[PBEsol on HSE06 geometries] GaAs, O_As–Si_As, charge -1, spin 1/2, about C1 symmetry, nucleus: As with 4 Ga at 2.44 to 2.47 Å, 2.47 Å from the atom with the most spin (remark: this charge is never the stable one; the sign means little, as η is near 1): eQV_zz/h at the ⁷⁵As nucleus = -18.3 MHz
[ωB97M-V/SMD//B3LYP-D4] the aqueous cleavage of the Si-O bond of SiF3-OSiH3 (a cluster model of SiO2) by OH⁻, 1 further explicit water, etchant at 1 mol/L, associative path (remark: this method missed its lab check; the change with temperature is unreliable; with so few waters the barrier may be far off): activation free energy at 80 °C (largest rise from the reactants or any earlier minimum) = 86.8 kJ/mol, per-bond log10 TST rate (rate in s⁻¹) for 1 M etchant at T = 80 °C = 0.0
[DFT-r2SCAN] CoSi2 (Fm-3m), vacancy-mediated Be diffusion, on Si's site, paired with a vacancy of Si, rich limits set by the pure elements or spontaneous vacancies, ignoring other compounds (remark: this method missed its lab check; an upper bound; diffusion in real samples may be far faster): activation energy for diffusion including vacancy formation in the cobalt-rich limit = 3.38 eV, activation energy for diffusion including vacancy formation in the silicon-rich limit = 3.99 eV
[r2SCAN+rVV10] rearranged bare monoclinic ZrO2(001) after replacement of 2.8 O/nm² with 2 Cl each, reaction O(surface) + 2 HCl(g) → 2 Cl(surface) + H2O(g), 1.07 nm² cell (remark: not checked against measurements; a rebuilt layer, which a real surface needn't reach): coverage-averaged reaction energy, 0 → this coverage = -1.97 eV, average reaction energy from 0.9 per nm² to this coverage = -1.45 eV
[DFT-r2SCAN] alpha-Al2O3 (R-3c), Hf on Al's site next to N on O's site, charge 0: average partial charge from Bader analysis of 2 aluminum atoms 2.2 Å away from the defect center = 2.50 e, average partial charge from Bader analysis of 3 oxygen atoms 2.2 Å away from the defect center = -1.58 e, net Bader charge of one oxygen atom located 2.3 Å from the centre of the defect = -1.56 e, net Bader charge of one aluminum atom located 2.6 Å from the centre of the defect = 2.49 e, net Bader charge of one oxygen atom located 2.8 Å from the centre of the defect = -1.68 e, net Bader charge of one oxygen atom located 3.0 Å from the centre of the defect = -1.58 e
[DFT-HSE06] wurtzite GaN (P63mc), Fe on Ga's site next to interstitial Li, charge 0, spin 2, about Cs symmetry, nucleus: Ga with 4 N at 1.91 to 1.96 Å, 3.15 Å from the atom with the most spin, mean of 2 alike (remark: the isotropic part lacks core polarization): ⁶⁹Ga isotropic hyperfine coupling = 10.3 MHz, Ga-69 dipolar hyperfine constant A_dip (A∥ = A_iso + 2A_dip) = 0.95 MHz
[r2SCAN+rVV10] Cl/diamond(100), coverage 11.9 Cl nm⁻², adsorbed on the clean 2×1 reconstruction with symmetric dimers, reaction 1/2 Cl2(g) → Cl(surface), 1.01 nm² cell (remark: this method missed its lab check on metals; r2SCAN+rVV10's magnetism here may be an artefact): coverage-averaged reaction energy, 0 → this coverage = -1.48 eV, average reaction energy from 7.9 per nm² to this coverage = -0.08 eV
[r2SCAN+rVV10//rev-vdW-DF2] the reaction Sc(acac)3(g) + 1/2 Si2H6(g) → ScSi(s) + 9/4 CH3C(O)CHCCH2(g) + 15/4 CO(g) + 21/4 H2(g), acac: acetylacetonate (remark: this method missed its lab check, putting depositions too far uphill): reaction energy without zero-point or thermal corrections = 15.88 eV, Gibbs free energy of reaction at 200 °C and 1 bar partial pressure of each gas = 7.69 eV, Gibbs free energy of reaction at 300 °C and 1 bar partial pressure of each gas = 6.25 eV, Gibbs free energy of reaction at 400 °C and 1 bar partial pressure of each gas = 4.82 eV
[r2SCAN on HSE06 geometries] HfZrO4 (Pc), La_Zr–Vac_O, polar orthorhombic phase, Hf and Zr in alternate (001) planes, charge 0, spin 1/2, on the O site with 1 Hf and 2 Zr at a mean 2.11 Å, about C1 symmetry, nucleus: O with 2 Zr at 2.05 to 2.28 Å and 2 Hf at 2.13 to 2.25 Å, 5.48 Å from the atom with the most spin (remark: in a test radical the isotropic part was over 25% off the all-electron value): ¹⁷O A_iso = -9.88 MHz, ¹⁷O anisotropic hfi parameter (A∥ − a)/2 = -1.81 MHz
[r2SCAN ΔSCF] sinoite (Si2N2O), Al_Si–P_Si, charge 0, atom: P with 1 O at 1.52 Å and 3 N at 1.65 Å, part of the defect (remark: such values missed their lab check, which had only other elements): ΔEB(P 2p) relative to P_Si (q = +1) = -0.91 eV, P 2p initial-state CLS vs. P_Si (q = +1) = -0.96 eV, final-state relaxation contribution to the P 2p BE shift (reference: P on the Si sublattice at charge +1) = 0.05 eV
[rev-vdW-DF2] atomic Cl adsorbed on Ir(111) precovered with 4.8 AlCl per nm², 1.03 nm² cell (remark: this method missed its lab check on clean surfaces): binding energy to the surface (negative if bound) = -3.03 eV, adsorption energy penalty vs. the clean surface (positive = weaker binding) = 0.19 eV
[rev-vdW-DF2] gaseous Zn(C12H28NP2Te2)2 (C12H28NP2Te2 has SMILES CC(C)P(=[Te])(N=P([Te-])(C(C)C)C(C)C)C(C)C), from the crystal with space group P21/c, 4 formula units per primitive cell: molecular dipole moment = 0.01 D, ⟨Zn–Te⟩ = 2.660 Å
[ωB97M-V//ωB97X-D3(BJ)] gas-phase reaction MoOF4 + (CH3)2NNH2 → MoO(CH3N(CH3)NH)F3 + HF: Eckart-barrier tunneling enhancement factor at the highest saddle point at 100 °C = 1, Eckart-barrier tunneling enhancement factor at the highest saddle point at 200 °C = 1, Eckart-barrier tunneling enhancement factor at the highest saddle point at 300 °C = 1, Eckart-barrier tunneling enhancement factor at the highest saddle point at 400 °C = 1
[harmonic transition-state theory on rev-vdW-DF2] splitting of Mo(C6H6)2* into Mo(C6H6)* and C6H6* on the (110) face of molybdenum with preadsorbed oxygen at 4.6 × 10¹⁴ cm⁻², 1.75 nm² cell (remark: this method missed its lab check on clean surfaces' barriers; the path may rise further; only an estimate, as no saddle converged; may be too fast, as any rise to the separated fragments isn't counted): log10 of the forward rate constant in s⁻¹ at 200 °C = 4.4, log10 of the forward rate constant in s⁻¹ at 300 °C = 5.7, log10 of the forward rate constant in s⁻¹ at 400 °C = 6.7
[detailed balance with unit sticking on optB88-vdW//rev-vdW-DF2] CH2CHCHCO on Al/Ru-terminated RuAl(110) (remark: the same calculation in rev-vdW-DF2 missed its lab check on binding energies): log10(kd/s⁻¹) for desorption at 200 °C = -8.5, log10(kd/s⁻¹) for desorption at 300 °C = -3.6, log10(kd/s⁻¹) for desorption at 400 °C = -0.2
[LAK ΔSCF on r2SCAN geometries] a-In–Ga–Zn–O with cation ratio In:Ga:Zn = 5:1:6, O atom (of those within 4 Å) whose 1s level changes most at an O vacancy holding one H (charge +1) (remark: not checked against measurements; a learned potential made the glass; without the cell's charged background, about 0.2 eV higher per unit of positive charge; some sites include a lasting rearrangement of the glass): O 1s ⟨ΔEb⟩ over 21 sites (zero at the mean O binding energy of the film without defects) = 0.16 eV, O 1s binding energy minus its mean over O atoms in the defect-free film, lowest of 21 sites = -0.67 eV, O 1s chemical shift with respect to the average O 1s binding energy in the defect-free film, highest of 21 sites = 0.83 eV, ΔEB(O 1s) averaged over the 3 sites with a first coordination shell of 2 In and 1 Ga, measured from the mean O value in the film without defects = 0.30 eV, ΔEB(O 1s) averaged over the 3 sites with a first coordination shell of 2 In and 1 Zn, measured from the mean O value in the film without defects = 0.08 eV, ΔEB(O 1s) averaged over the 7 sites with a first coordination shell of 1 In and 3 Zn, measured from the mean O value in the film without defects = 0.10 eV
[HISS] Ga substituting for As near the interface of Al2O3 with the cation-terminated In0.5Ga0.5As(001) surface, 2.6 Å into the In0.5Ga0.5As from interface 1, the upper cation-terminated (001) face of In0.5Ga0.5As against Al2O3, at a site bonded to 2 Ga + 2 In (remark: one site in one model; includes a wider rearrangement of the stack; not converged with the cell's size; the same calculation in HSE06 missed its lab check): effective correlation energy U_eff at charge state -1 = -0.38 eV
[DFT-HSE06] nitrogen-vacancy–oxygen complex near the interface of Si3N4-capped polar GaN, 3.9 Å into the GaN from interface 1, the Ga face, (0001), of GaN against Si3N4 (remark: one site in one model): total spin magnetization in charge state +1 = 0.00 μB, O–Ga bond length, the shortest bond of the O atom, in charge state +1 = 2.016 Å, atomic charge of O in the intrinsic atomic orbital basis, charge state +1 = -0.70 e
[ωB97M-V//ωB97X-D3(BJ)] gas-phase dissociative electron attachment e⁻ + CrO2(OH)(OiPr) → CrO2(OiPr) + OH⁻ (remark: not checked against measurements; the double hybrid and the other functionals disagree): thermochemical threshold at 0 K = 1.52 eV
[DD-PBE0 on HSE06 geometries] hafnon (HfSiO4), Ni_Hf, charge -2, spin 1, about C2v symmetry, nucleus: Hf with 8 O at 2.06 to 2.31 Å, 3.43 Å from the atom with the most spin, mean of 2 alike: N↑ − N↓ in the atom's Voronoi cell = 0.001 electrons
[HSE06 on r2SCAN geometries] amorphous InZnO_x (In/Zn = 1/3), Zn atom (bonded to 4 O; 3.20 Å from the defect) at interstitial H (charge -1; as H on metal; nearest metals In at 1.8 Å, Zn at 2.5 Å, Zn at 2.6 Å, Zn at 2.7 Å and Zn at 3.2 Å) (remark: such values missed their lab check; a learned potential made the glass; usually not the lowest form at this charge): ⁶⁷Zn NQCC (C_Q) = 19.6 MHz
[DFT-r2SCAN] HfO2:Eu (Pca2₁, 6.25% cation-site substitution, 1.56% of O sites vacant for charge balance), stress-free, one quasi-random Hf30Eu2O63 cell, uniform polarization reversal with the polar and spacer layers swapping roles (remark: not checked against measurements; another path to the same state is lower): barrier height for polarization switching = 65.7 meV per formula unit
[ωB97M-V/SMD//B3LYP-D4] aqueous-phase oxidation of the Ge-Ge bond of GeH(GeH3)2-GeH3 (Ge cluster model) by H2O2 + HF, 3 further explicit waters, etchant at 1 mol/L, its parts already together, one-step oxidation (remark: this method missed its lab check; the change with temperature is unreliable; B3LYP-D4 and ωB97M-V disagree, so the saddle may be misplaced; probably too high, as this functional overestimates saddles with a long O-O bond; ωB97M-V's barriers for Ge and SiGe are far above those from measured etch rates): activation free energy at 80 °C (largest rise from the reactants or any earlier minimum) = 169.5 kJ/mol, log10 of the Eyring rate constant per bond (s⁻¹) at 80 °C and 1 M preassociated etchant = -12.2
[rev-vdW-DF2] pristine Al(111), band of the Mo-F stretch of F bonded to Al and Mo (mixed with the Al-F stretch of F bonded to Al and Mo; the highest in wavenumber of 3 such; one mode per cell) at the reacting site after the step MoF6 → MoF5* + F*, 1.1 nm² cell (remark: the product may have lower forms): d_avg of the bonds involved in the stretching mode = 2.090 Å
[r2SCAN ΔSCF on r2SCAN+rVV10 geometries] Si(111), with one Cl on each top Si atom, F atom (bonded to Si of the surface; F-surface Si 1.64 Å) of reacted XeF2 (split into Xe (with no bond to the surface) and 2 × F (on Si)), coverage 0.87 per nm² (remark: not checked against measurements; other products may be lower): F 1s binding energy shift relative to F bonded to Xe in gas-phase XeF2 = 0.25 eV, initial-state term of ΔEB(F 1s) relative to F attached to Xe in XeF2 gas = 1.92 eV, F 1s core-level shift minus its initial-state part, relative to F bonded to Xe in gas-phase XeF2 = -1.67 eV
[r2SCAN+rVV10] 1T-HfS2, Mn_Hf: unpaired-spin count for q = 0 = 3, unpaired-spin count for q = -1 = 4, Mn site-projected magnetic moment inside the PAW augmentation sphere, defect charge 0 = 3.21 μB, Mn site-projected magnetic moment inside the PAW augmentation sphere, defect charge -1 = 3.80 μB
[rev-vdW-DF2] adsorbate cyclo[CCH2CHCHCH] on a HfN(100) slab with Hf and N both in the terminating layer: shortest C–Hf bond length between adsorbate and surface = 2.27 Å, longest intra-adsorbate C-C bond length = 1.55 Å
[HSE06 on r2SCAN+rVV10 geometries] polar orthorhombic Hf0.5Zr0.5O2 doped with 6.25% La (cation-site basis) with both compensating (1.56%) and uncompensated (1.56%) vacancies on the O sites, stress-free, one quasi-random Hf15Zr15La2O62 cell, uniform polarization reversal with oxygen crossing the cation planes, through Pbcm (remark: not checked against measurements; an electronic state is unsure): barrier height for polarization switching = 160.5 meV per formula unit
[PBEsol on r2SCAN geometries] W_Cu in a-Cu50Zr50, mean over sites (remark: not checked against measurements; a learned potential made the glass): site-substitution energy against elemental bulk W and Cu = 1.19 eV
[transition-state theory on HSE06-D3(BJ)//r2SCAN+rVV10] (2×1) Si0.5Ge0.5(100) with one hydrogen atom chemisorbed on each atom of the surface dimers, etch step (*GeH)(*Si)2Si(OH) + H2O(g) → (*Si)2Si(OH)2 + *GeH2 (H2O breaking the Si-Ge dimer bond), at the Si that starts bonded to O at 1.66, Si at 2.35, Si at 2.36 and Ge at 2.47 Å, whose 2.47 Å bond breaks, 1.22 nm² cell (remark: r2SCAN+rVV10 missed its lab check on barriers; one random arrangement of the alloy): log10 of the elementary-step rate constant in s⁻¹ from the adsorbed state at T = 25 °C = -9.0, log10 of the elementary-step rate constant in s⁻¹ from the adsorbed state at T = 250 °C = -0.3, log10 of the elementary-step rate constant in s⁻¹ from the adsorbed state at T = 600 °C = 4.3
[DFT-r2SCAN] 4H-SiC, As_Si–F_C, 4H polytype, charge 0, C1 symmetry: length of the shortest F–Si bond at the defect center = 1.632 Å, net μ_spin = 0 μB
[r2SCAN with semicore states] amorphous InZnO_x (In/Zn = 1/5), Zn atom (bonded to 4 O at 1.93 to 2.07 Å), defect-free, quenched sample 5 (remark: such values missed their lab check; a learned potential made the glass): ⁶⁷Zn NQCC (C_Q) = -20.6 MHz